Calculated properties

Calculations on the calcium–vacancy pair moving on the yttrium sublattice in cubic yttrium(III) oxide (Ia-3) (path: the lowest for long-range travel, charge -4) with r2SCAN (remark: the pair may not be bound; not checked against measurements) yield a barrier height for migration of 2.62 eV. With one-shot HSE06 on r2SCAN+rVV10 orbitals and geometries, we obtain for an isolated ZrO2(111) slab of 5 cation planes built from the cubic P-43m phase (-4.5% biaxial in-plane strain, bare slab, symmetry-preserving) (remark: not checked against measurements; keeps its phase only while its symmetry is held; the k-mesh can miss a band edge) an ionization potential E_vac − E_VBM at the positively polarized surface of 8.39 eV, an ionization potential of the negatively polarized surface of 8.03 eV, an electron affinity of the positive polar surface of 2.73 eV, a χ (P⁻ surface) of 2.37 eV and a calculated E_gap (counting any surface states) of 5.66 eV. Calculations on a magnesium dopant on a molybdenum site in Mo2N (dimolybdenum nitride) (I41/amd) with PBEsol on r2SCAN geometries (remark: not checked against measurements; the host's order may not be its lowest; the perfect host can distort, which makes this less sure; may not be converged with the cell's size) yield a solution energy of Mg relative to bulk Mg and bulk Mo of -0.64 eV. With rev-vdW-DF2, we obtain for the band of the rock of CH2 bonded to two C (mixed with the rock of CH3 bonded to C; one mode per cell) at the reacting site after the step O-H* + Ru(EtCp)2 → O-Ru(EtCp)* + EtCpH on hydroxylated α-Al2O3(0001) (15.3 bridging OH/nm²) (cell area 1.4 nm²) (remark: not checked against measurements; the product may have lower forms) an infrared intensity I_⊥ (per cell, field perpendicular to the surface plane) of 3.1 km/mol. With r2SCAN with HSE06 band edges, we obtain for H on F's site in orthorhombic YF3 (Pnma) (on the 8d site with 3 Y + 8 F neighbours at a mean 2.55 Å, in the growth that favours it most, with chemical potentials relative to the elements of -0.71 eV for H and -5.66 eV for F) (remark: not checked against measurements) a formation energy at the VBM for charge state +2 of -9.20 eV, a formation energy at the VBM for charge state 0 of 0.32 eV, a formation energy at the VBM for charge state -1 of 9.73 eV, a formation energy at the VBM for charge state -2 of 19.17 eV and a ΔH_f (E_F = E_VBM + E_g/2) of 0.32 eV. Calculations on a Ga atom (bonded to 4 O; to 5 O without the defect; 1.84 Å from the defect) at an O vacancy (charge 0; the missing O was bonded to 3 In and 1 Ga; nearest metals In at 1.5 Å, Ga at 1.8 Å, In at 2.3 Å, In at 2.4 Å and Zn at 3.0 Å) in amorphous phase of In-Ga-Zn-O with 3:1:2 cation stoichiometry with r2SCAN (remark: such values missed their lab check; a learned potential made the glass; it may ionize in a larger cell; the sign means little, as η is near 1) yield a C_Q(⁷¹Ga) of -13.3 MHz and an EFG asymmetry parameter η of 0.91. With r2SCAN on HSE06 geometries, we obtain for Cu on Zn's site next to Ga on Zn's site in wurtzite ZnO (P63mc) (charge +1, spin 1/2, about C1 symmetry, nucleus: Zn with 4 O at 1.96 to 1.99 Å, 3.17 Å from the atom with the most spin) (remark: the isotropic part lacks core polarization) a ⁶⁷Zn Fermi contact parameter a of -2.49 MHz and a ⁶⁷Zn anisotropic hyperfine constant b (A∥ = a + 2b) of -0.40 MHz. Calculations on a carbon–sulfur defect pair (C(O)–S(O)) in m-hafnium dioxide (charge +1, spin 1/2, on the O site with 3 Hf at a mean 2.08 Å and the O site with 3 Hf at a mean 2.08 Å, about C1 symmetry, nucleus: C with 1 S at 1.72 Å and 3 Hf at 2.20 to 2.37 Å, part of the defect and with the most spin) with PBEsol on HSE06 geometries yield an A_iso(¹³C) of 42.1 MHz, a b(¹³C) (where A∥ = a + 2b) of 49.7 MHz and a ∫(ρ↑ − ρ↓) dV over the atom's Voronoi cell of 0.552 electrons. Calculations on a C atom (bonded to 3 H and N; 4.9 Å above the adsorbate-free surface's top heavy atom; one of 2 alike) of intact adsorbed Hf(NEtMe)4 on adsorbate-free In2O3(111) in the bixbyite structure (surface concentration Γ = 0.56 nm⁻²) with HSE06 ΔSCF on r2SCAN+rVV10 geometries (remark: not checked against measurements) yield a core-level shift of C 1s, referenced to C bonded to 3 H and N in isolated Hf(NEtMe)4, mean of 4 such atoms of -0.21 eV. With r2SCAN+rVV10, we obtain for the band of the bend of OH bonded to Si (mixed with the Si-O stretch of OH bonded to Si; motion of the slab's own bonds; the lower in wavenumber of 2 such; one mode per cell) at the reacting site before the step O-MoCl4* + BEt3 → O-MoEtCl3* + BEt2Cl (earlier: MoCl5 binds at O-H and loses Cl as HCl) on SiO2(101) (α-cristobalite, 4.9 single silanols/nm²) (cell area 1.6 nm²) (remark: not checked against measurements) an infrared intensity I_⊥ (per cell, field perpendicular to the surface plane) of 1.2 km/mol. With HSE06, we obtain for Mg-doped polar orthorhombic (Pca2_1) Hf0.5Zr0.5O2 with Mg on 3.12% of cation sites, compensating vacancies on 1.56% and uncompensated vacancies on 1.56% of the O sites (zero pressure, one Zr16Hf15MgO62 SQS) (remark: not checked against measurements) an orientationally averaged static dielectric constant, clamped cell of 23.7, a direction-averaged optical permittivity of 4.65, a static k value along the long a-axis at fixed strain of 20.2, a static dielectric constant along b at fixed strain of 25.1 and a static dielectric constant along the polar c axis at fixed strain of 25.7. Calculations on Al(C2H5)2Cl adsorbed on RuAl(110) exposing both Al and Ru atoms with detailed balance with unit sticking on r2SCAN+rVV10//rev-vdW-DF2 (remark: the same calculation in rev-vdW-DF2 missed its lab check on binding energies; some starts fell apart, so it may be short-lived; the slab's lower magnetic state isn't used) yield a log₁₀ of the desorption rate coefficient in s⁻¹ at 200 °C of -9.8, a log₁₀ of the desorption rate coefficient in s⁻¹ at 300 °C of -4.8 and a log₁₀ of the desorption rate coefficient in s⁻¹ at 400 °C of -1.3. With ωB97M-V without VV10//ωB97X-D3(BJ), we obtain for gaseous Cu(nacnac)(NCMe) (name: (acetonitrile)(N,N'-dimethyl-2,4-pentanediiminato)copper) (remark: not checked against measurements) an isotropic static electronic polarizability of 24.7 Å³. With DD-PBE0 on HSE06 geometries, we obtain for a gold–bismuth defect pair (Au(Si)–Bi(Si)) in elemental silicon-I (charge +1, spin 3/2, about C3v symmetry, nucleus: Au with 3 Si at 2.41 Å and 1 Bi at 2.75 Å, part of the defect and with the most spin) (remark: the ground state is unsure) a ∫(ρ↑ − ρ↓) dV over the atom's Voronoi cell of 0.424 electrons. With r2SCAN+rVV10, we obtain for the reaction Cu(CO)* + Cl* → Cu vacancy + CuCl(CO)(g) at a top Cu atom (originally bonded to 3 Cl) on (110) surface of CuCl (1.60 nm² surface cell) (remark: not checked against measurements; the whole slab distorted, so it may not be the real surface) an etch product desorption energy of 1.79 eV. Calculations on (2,4-dimethylpentadienyl)(ethylcyclopentadienyl)ruthenium adsorbed on bare RuO2(110) (molecular adsorption, coverage 0.85 nm⁻²) with r2SCAN+rVV10 (remark: partly dissociated, with a bond stretched by over 18%; the slab's magnetism is unchecked; the slab's magnetism is probably much exaggerated) yield a deformation energy of the substrate of 0.71 eV, an adsorbate deformation energy of 3.71 eV, an interaction energy between the distorted adsorbate and distorted surface of -6.91 eV and a ΔE_c,nl on adsorption (nonlocal dispersion term) of -1.04 eV. Calculations on a Ga atom (bonded to 4 O; 3.03 Å from the defect) at an O vacancy holding two H (charge +2; as one H on metal and a hydroxyl; the missing O was bonded to 2 Ga and 1 Zn; nearest metals Zn at 1.7 Å, Ga at 1.8 Å, Ga at 3.0 Å, Ga at 3.1 Å and Ga at 3.6 Å) in Ga-Zn-O in the amorphous phase (Ga:Zn at. ratio 1:1) with HSE06 on r2SCAN geometries (remark: such values missed their lab check; a learned potential made the glass; includes a lasting rearrangement of the glass) yield a C_Q(⁷¹Ga) of -18.5 MHz. With LAK ΔSCF on r2SCAN geometries, we obtain for an O atom (of a hydroxyl; neighbours In at 2.17 Å (which has 6 O), In at 2.25 Å (6 O), In at 2.25 Å (5 O); H at 0.987 Å; 0.99 Å from the defect) at interstitial H (charge +1; as a hydroxyl; nearest metals In at 2.6 Å, In at 2.7 Å, In at 2.7 Å, In at 2.8 Å and In at 2.8 Å) in In-Zn-O in the amorphous phase (In:Zn at. ratio 5:1) (remark: a learned potential made the glass; without the cell's charged background, about 0.2 eV higher per unit of positive charge) an O 1s core-level binding energy shift relative to the O average in the defect-free film of 1.77 eV. With HSE06-D3(BJ)//r2SCAN+rVV10, we obtain for the ligand transfer F* + Si(CH3)3(NMe2) → NMe2* + SiF(CH3)3, which hands NMe2 to a top Si atom (originally bonded to 3 N and 1 F) on β-phase Si3N4(0001) with surface densities of 6.0 nm⁻² for fluorine and 6.0 nm⁻² for NH (1.50 nm² surface cell) (remark: r2SCAN+rVV10 missed its lab check on barriers) a barrier height measured from the adsorbed state of 2.29 eV, a saddle-point energy relative to the separated reactants of 1.72 eV, a backward barrier from the adsorbed product state of 2.40 eV and an E_a,overall (largest rise from any state to a later one, incl. desorption) of 2.29 eV. Calculations on an O atom (bonded to 2 In and 1 Ga; 3.56 Å from the defect) at interstitial H (charge -1; as H on metal; nearest metals Ga at 1.6 Å, In at 2.4 Å, In at 3.1 Å, In at 3.3 Å and Ga at 3.6 Å) in In-Ga-O in the amorphous phase (In:Ga at. ratio 3:1) with r2SCAN (remark: not checked against measurements; a learned potential made the glass; usually not the lowest form at this charge; includes a lasting rearrangement of the glass; without the cell's charged background, about 0.2 eV higher per unit of positive charge; with the core hole its sign may differ) yield a ΔE_B(O 1s, initial state) with respect to the pristine-film O average of -0.06 eV and an initial-state O 1s core-level binding energy shift relative to the same atom in the defect-free structure of 0.13 eV. Calculations on an O atom (bonded to 1 In and 2 Ga at 1.82 to 2.13 Å) in amorphous InGaZnO4 quenched at 3 K/ps (defect-free, melt-quenched sample 6) with r2SCAN (remark: such values missed their lab check; a learned potential made the glass) yield an electric quadrupole coupling constant C_Q of the O-17 nucleus of 5.96 MHz and an EFG asymmetry parameter η of 0.11. With rev-vdW-DF2, we obtain for the sublimation Os2(C5Me5)2H4(s) → Os2(C5Me5)2H4(g) (molecular crystal, space group P2/c, 2 formula units per primitive cell) (remark: this method missed its lab check on differences between like compounds; this functional's sublimation energies depend on the pseudopotentials) a magnitude of the static lattice energy (vibrations neglected) of 137.8 kJ mol⁻¹, an enthalpy change on sublimation at 298 K of 137.9 kJ mol⁻¹, an E_coh (relative to isolated molecules at the in-crystal geometry) of 145.2 kJ mol⁻¹ and a molecular relaxation energy (gas-phase minimum minus isolated molecule at its crystal geometry) of -7.4 kJ mol⁻¹. With r2SCAN+rVV10//rev-vdW-DF2, we obtain for Si2H6* → 2 SiH3* on acac-precovered Ir(211) (1.6 acac/nm²) (1.82 nm² cell, acac: acetylacetonate) (remark: not checked against measurements; it may split as it lands; a bond is so stretched that an adsorbate may be little more than its pieces; the layer rearranges into a higher form than its reference, and a lower one may exist; an adsorbed state may be short-lived; the layer has a lower arrangement that the search missed) an energy of reaction with all species adsorbed separately of -4.37 eV. Calculations on t-Hf0.25Zr0.75O2:La (P42/nmc) with 12.5% La on the cation sublattice and 3.12% charge-compensating V_O on the O sublattice (zero pressure, one Zr21Hf7La4O62 SQS) with PBEsol (remark: the same calculation in r2SCAN+rVV10 missed its lab check; the tetragonal cell is distorted, and is tetragonal only on average) yield an orientationally averaged static dielectric constant, clamped cell of 36.2, a lowest principal clamped static permittivity ε^S of 30.2, an intermediate principal static dielectric constant at constant strain of 34.2 and a greatest principal value of the static relative permittivity tensor at zero strain change of 44.2. With rev-vdW-DF2, we obtain for an ordered monolayer of the thiol C6H6S (R-SH → RS* + H*, R = phenyl, H* on a surface anion) on bare tetragonal SrTiO3(001), TiO2-ended (2.2 × 10¹⁴ molecules/cm², 2 per cell) (remark: this kind of calculation missed its lab check) a z_max(molecules) − z_max(uncoated surface), excluding H atoms of 3.4 angstrom. With HSE06 on r2SCAN+rVV10 geometries, we obtain for Pca2₁ Hf0.25Zr0.75O2 with 3.12% Si on the cation sites (stress-free, one Zr24Hf7SiO64 SQS, most favourable unconstrained ferroelectric reversal path identified in a cell of 32 f.u.) (remark: not checked against measurements) a polarization switching barrier of 5.6 meV per formula unit. With rev-vdW-DF2, we obtain for Cu(CH3C(CH2)CH3) adsorbed on Al/Cu-terminated η2-CuAl(001) (axes b < c < a) a q_Bader(ads) of -0.52 e, a ΔΦ (after minus before adsorption) at one adsorbate per 1.23 nm² of -0.35 eV and a highest harmonic vibrational frequency of the adsorbate of 3105 1/cm. With RPBE on r2SCAN geometries, we obtain for Y on Hf's site in HfN (Fm-3m) (rich limits set by the pure elements or spontaneous vacancies, ignoring other compounds) (remark: not checked against measurements) a heat of solution of bulk yttrium at the Hf-rich limit of -0.49 eV and a heat of solution of bulk yttrium at the N-rich limit of -1.25 eV. With DLPNO-CCSD(T)/CBS//B3LYP-D4 plus ωB97M-V/SMD solvation, we obtain for the aqueous reaction Si(NH2)3(NHSi(OH)3) + H3PO4 → Si(NH2)4 + Si(OH)3(OP(O)(OH)2) (undissociated molecules at 1 mol/L in pure water, no explicit solvent) (remark: checked against only a few measurements) a Gibbs free energy of reaction at 25 °C of -26.9 kJ mol⁻¹. With rev-vdW-DF2 on r2SCAN+rVV10 geometries, we obtain for the reaction Ge-S + H2S → Ge-SH + H-S of one molecule with one Ge-S bond in amorphous phase of GeS2 (attack on Ge bonded to 4 S, cleaving one typical 2.21 Å bond to S that bridges 2 Ge at 98°) (remark: the same calculation in r2SCAN+rVV10 missed its lab check on reaction energies; a learned potential made the glass) an overall reaction energy from the free gas molecule and guest-free glass to the product (negative if downhill) of 0.58 eV. Calculations on the first-order saddle point on the gas-phase protolysis pathway from MoCl2F3 + HF to MoClF4 + HCl (reaction path with 2S+1 = 2) with ωB97X-D3(BJ) yield a magnitude of the imaginary vibrational frequency of 680 1/cm, a Hirshfeld charge of the first reactant fragment of 0.08 e and a sum of atomic spin populations over the first reactant of 0.97. With BEEF-vdW on rev-vdW-DF2 geometries, we obtain for an ordered monolayer of the sulfonic acid C10H5F17O3S (R-SO3H → RSO3* + H*, R = 1H,1H,2H,2H-perfluorodecyl, H* on a surface anion) on bare AlN(10-10) (2.16 molecules per nm², 1 per cell) (remark: this kind of calculation missed its lab check; such changes were mostly too negative) a work function change upon coating (vacuum level shift, no band bending) of -0.41 eV.